Calculated properties

[ωB97X-D3(BJ)] the transition state of the gas-phase abstraction TaBr5 + CH3 → TaBr4 + CH3Br, doublet path: absolute value of the imaginary frequency = 453 cm-1, Ta···C separation in the additional bonding contact between the reactants = 4.18 Å, Mayer bond order of the additional Ta–C bond between the two reactants = 0.14, net charge of the first reactant fragment from Hirshfeld population analysis = -0.06 e, net spin population on the first reactant fragment = 0.36
[ωB97X-D3(BJ)] the transition state of the gas-phase oxygen transfer Rh(acac)(CO) + N2O → RhO(acac)(CO) + N2, triplet path; acac: acetylacetonate: absolute value of the imaginary frequency = 205 cm-1, Rh···N separation in the additional bonding contact between the reactants = 2.43 Å, Mayer bond order of the additional Rh–N bond between the two reactants = 0.32, net charge of the first reactant fragment from Hirshfeld population analysis = 0.36 e, net spin population on the first reactant fragment = 0.99
[ωB97X-D3(BJ)] gas-phase insertion TS for SiCl(CH3)3 + SiCl2 → CH3Si(CH3)2SiCl3, singlet pathway: absolute value of the imaginary frequency = 232 cm-1, net charge of the first reactant fragment from Hirshfeld population analysis = 0.12 e
[ωB97X-D3(BJ)] the transition state of the gas-phase reaction Al(CH3)3 + SiCl(OSiH3)3 → Al(CH3)2Cl + Si(CH3)(OSiH3)3, singlet path; second reactant: a molecular model of a chloride; surface modeled: silica: absolute value of the imaginary frequency = 122 cm-1, Al···Si separation in the additional bonding contact between the reactants = 2.88 Å, Mayer bond order of the additional Al–Si bond between the two reactants = 0.14, net charge of the first reactant fragment from Hirshfeld population analysis = 0.03 e
[ωB97X-D3(BJ)] the transition state of the gas-phase protolysis WCl5 + HCOOH → W(HCOO)Cl4 + HCl, doublet path: absolute value of the imaginary frequency = 94 cm-1, net charge of the first reactant fragment from Hirshfeld population analysis = -0.03 e, net spin population on the first reactant fragment = 1.01
[ωB97X-V] transition state of the gas-phase ligand exchange MoOF4 + SiH3N(CH3)2 → MoO(N(CH3)2)F3 + SiH3F, singlet pathway: absolute value of the imaginary frequency = 221 cm-1, net charge of the first reactant fragment from Hirshfeld population analysis = -0.02 e
[ωB97X-D3(BJ)] the transition state of the gas-phase reaction CH3C(O)OH + Si(OCH3)(OSiH3)3 → Si(OH)(OSiH3)3 + CH3OC(CH3)O, singlet path; second reactant: a molecular model of a methoxy group; surface modeled: silica: absolute value of the imaginary frequency = 670 cm-1, net charge of the first reactant fragment from Hirshfeld population analysis = -0.10 e
[ωB97X-D3(BJ)] the transition state of the gas-phase oxidative addition Rh(Me-amd)(CO)2 + H2 → RhH2(Me-amd)(CO)2, singlet path; Me-amd: N,N'-dimethylacetamidinate: absolute value of the imaginary frequency = 389 cm-1, net charge of the first reactant fragment from Hirshfeld population analysis = 0.04 e